crystal	space group	method	remark	co-adsorption energy of neighbouring CH4 fragments from a machine-learning interatomic potential at its own optimised geometries [eV]
Ga2CoEr(010) surface	#63	PET-MAD, on structures that it relaxed and DFT didn't	on (010), nearest to Er and Ga	-0.03